First-principles data

amorphous Ga-Zn mixed oxide with a molar Ga-to-Zn ratio of 1:5, Ga atom (neighbours O at 1.84, 1.84 and 1.86 Å; H at 1.58 Å; nearest metal Zn at 2.84 Å; 1.58 Å from the defect) at an O vacancy holding two H (charge 0; as two H on metals; the missing O was bonded to 1 Ga and 3 Zn; nearest metals Zn at 1.6 Å, Ga at 2.0 Å, Zn at 2.2 Å, Zn at 2.3 Å and Ga at 3.3 Å) / r2SCAN (remark: such values missed their lab check; a learned potential made the glass) / ⁷¹Ga NMR quadrupolar coupling parameter C_Q -17.1 MHz / asymmetry parameter η of the electric field gradient tensor 0.66
amorphous In-Ga mixed oxide with a molar In-to-Ga ratio of 1:5, Ga atom (bonded to 4 O; 3.04 Å from the defect) at an O vacancy (charge 0; the missing O was bonded to 1 In and 2 Ga; nearest metals Ga at 1.6 Å, Ga at 2.1 Å, In at 2.2 Å, Ga at 3.0 Å and Ga at 3.3 Å) / r2SCAN (remark: such values missed their lab check; a learned potential made the glass) / ⁷¹Ga NMR quadrupolar coupling parameter C_Q -15.8 MHz / asymmetry parameter η of the electric field gradient tensor 0.85
amorphous In-Ga-Zn oxide (In:Ga:Zn = 2:3:1), Ga atom (bonded to 5 O at 1.82 to 2.10 Å), defect-free, quenched sample 3 / LAK on r²SCAN geometries (remark: such values missed their lab check; a learned potential made the glass) / ⁷¹Ga NMR quadrupolar coupling parameter C_Q 17.3 MHz
am-Ga₂O₃, Ga atom (bonded to 5 O at 1.87 to 1.97 Å), non-defective cell, melt-quench realization 8 / r²SCAN with semicore states (remark: such values missed their lab check; a learned potential made the glass) / ⁷¹Ga NMR quadrupolar coupling parameter C_Q -11.4 MHz
amorphous In-Ga-Zn oxide (In:Ga:Zn = 1:4:1), Ga atom (bonded to 4 O; 3.60 Å from the defect) at an O vacancy holding two H (charge 0; as two H on metals; the missing O was bonded to 1 In, 1 Ga and 1 Zn; nearest metals Ga at 1.7 Å, Zn at 2.1 Å, In at 2.3 Å, Ga at 3.3 Å and Ga at 3.7 Å) / LAK on r²SCAN geometries (remark: such values missed their lab check; a learned potential made the glass) / ⁷¹Ga NMR quadrupolar coupling parameter C_Q -15.1 MHz
am-InGaZnO₄, Ga atom (with a share of the trapped electrons; neighbours O at 1.85, 1.93 and 1.94 Å; nearest metal Zn at 2.40 Å; 1.7 Å from the defect) at an O vacancy holding one H (charge -1; as H on metal; the missing O was bonded to 1 In, 1 Ga and 1 Zn; nearest metals Ga at 1.7 Å, Zn at 1.7 Å, In at 2.4 Å, Ga at 2.6 Å and In at 2.9 Å) / HSE06 on r²SCAN geometries (remark: such values missed their lab check; a learned potential made the glass; it may ionize in a larger cell; metals trap two of the electrons, and in HSE06 such forms are almost never as stable as charge +1) / ⁷¹Ga NMR quadrupolar coupling parameter C_Q -20.8 MHz / asymmetry parameter η of the electric field gradient tensor 0.84
amorphous In-Ga mixed oxide with a molar In-to-Ga ratio of 1:1, Ga atom (bonded to 4 O at 1.82 to 1.84 Å), non-defective cell, melt-quench realization 6 / LAK on r²SCAN geometries (remark: such values missed their lab check; a learned potential made the glass) / ⁷¹Ga NMR quadrupolar coupling parameter C_Q 11.3 MHz
amorphous Ga-Zn oxide (Ga:Zn = 5:1), Ga atom (bonded to 4 O at 1.84 to 1.90 Å), defect-free, quenched sample 5 / LAK on r²SCAN geometries (remark: such values missed their lab check; a learned potential made the glass) / ⁷¹Ga NMR quadrupolar coupling parameter C_Q 20.9 MHz
amorphous Ga-Zn mixed oxide with a molar Ga-to-Zn ratio of 1:1, Ga atom (bonded to 5 O; 3.73 Å from the defect) at an O vacancy (charge 0; the missing O was bonded to 1 Ga and 2 Zn; nearest metals Ga at 1.5 Å, Zn at 1.6 Å, Zn at 1.7 Å, Zn at 3.5 Å and Zn at 3.6 Å) / HSE06 on r²SCAN geometries (remark: such values missed their lab check; a learned potential made the glass) / ⁷¹Ga NMR quadrupolar coupling parameter C_Q 23.8 MHz
amorphous In-Ga mixed oxide with a molar In-to-Ga ratio of 1:2, Ga atom (bonded to 5 O; 2.42 Å from the defect) at an O vacancy (charge +2; the missing O was bonded to 1 In and 2 Ga; nearest metals Ga at 2.1 Å, Ga at 2.4 Å, Ga at 2.8 Å, In at 3.2 Å and Ga at 3.4 Å) / r2SCAN (remark: such values missed their lab check; a learned potential made the glass; includes a lasting rearrangement of the glass) / ⁷¹Ga NMR quadrupolar coupling parameter C_Q -18.6 MHz / asymmetry parameter η of the electric field gradient tensor 0.81
amorphous Ga-Zn oxide (Ga:Zn = 2:1), Ga atom (bonded to 5 O; 3.30 Å from the defect) at interstitial H (charge -1; as H on metal; nearest metals Zn at 1.7 Å, Ga at 1.7 Å, Ga at 3.2 Å, Ga at 3.3 Å and Ga at 3.4 Å) / r2SCAN (remark: such values missed their lab check; a learned potential made the glass; usually not the lowest form at this charge; includes a lasting rearrangement of the glass) / ⁷¹Ga NMR quadrupolar coupling parameter C_Q 14.7 MHz / asymmetry parameter η of the electric field gradient tensor 0.30
amorphous multicomponent oxide with In, Ga and Zn cations in a mole ratio of 1:1:4, Ga atom (bonded to 4 O at 1.84 to 1.88 Å) (the lower in coupling of 2 such), non-defective cell, melt-quench realization 6 / r²SCAN with semicore states (remark: such values missed their lab check; a learned potential made the glass) / ⁷¹Ga NMR quadrupolar coupling parameter C_Q 11.3 MHz
amorphous In-Ga oxide (In:Ga = 3:1), Ga atom (bonded to 5 O; 2.24 Å from the defect) at interstitial H (charge +1; as a hydroxyl; nearest metals Ga at 2.2 Å, In at 2.6 Å, In at 2.6 Å, In at 2.7 Å and In at 2.7 Å) / LAK on r²SCAN geometries (remark: such values missed their lab check; a learned potential made the glass) / ⁷¹Ga NMR quadrupolar coupling parameter C_Q 16.1 MHz
amorphous In-Ga mixed oxide with a molar In-to-Ga ratio of 2:1, Ga atom (bonded to 5 O; 3.04 Å from the defect) at an O vacancy holding one H (charge -1; as H on metal; the missing O was bonded to 1 In and 2 Ga; nearest metals In at 1.5 Å, Ga at 2.1 Å, Ga at 2.1 Å, In at 3.2 Å and Ga at 3.4 Å) / r2SCAN (remark: such values missed their lab check; a learned potential made the glass; the structure isn't a minimum in HSE06; it may ionize in a larger cell; metals trap two of the electrons, and in HSE06 such forms are almost never as stable as charge +1) / ⁷¹Ga NMR quadrupolar coupling parameter C_Q 14.3 MHz / asymmetry parameter η of the electric field gradient tensor 0.55
amorphous Ga-Zn mixed oxide with a molar Ga-to-Zn ratio of 1:2, Ga atom (bonded to 4 O; to 5 O without the defect; 2.29 Å from the defect) at an O vacancy with one H 3.8 Å away (charge -1; as H on metal; the missing O was bonded to 2 Ga and 1 Zn; the metals nearest to the vacant site are Zn at 1.7 Å, Ga at 1.8 Å, Zn at 2.1 Å, Zn at 2.4 Å and Zn at 2.8 Å) / r2SCAN (remark: such values missed their lab check; a learned potential made the glass; metals trap two of the electrons, and in HSE06 such forms are almost never as stable as charge +1) / ⁷¹Ga NMR quadrupolar coupling parameter C_Q 10.0 MHz / asymmetry parameter η of the electric field gradient tensor 0.54
amorphous multicomponent oxide with In, Ga and Zn cations in a mole ratio of 1:3:6, Ga atom (bonded to 4 O; 2.17 Å from the defect) at an O vacancy (charge +2; the missing O was bonded to 1 Ga and 3 Zn; nearest metals Zn at 2.0 Å, Zn at 2.0 Å, Ga at 2.2 Å, Zn at 2.8 Å and Ga at 3.0 Å) / HSE06 on r²SCAN geometries (remark: such values missed their lab check; a learned potential made the glass; includes a lasting rearrangement of the glass) / ⁷¹Ga NMR quadrupolar coupling parameter C_Q -29.9 MHz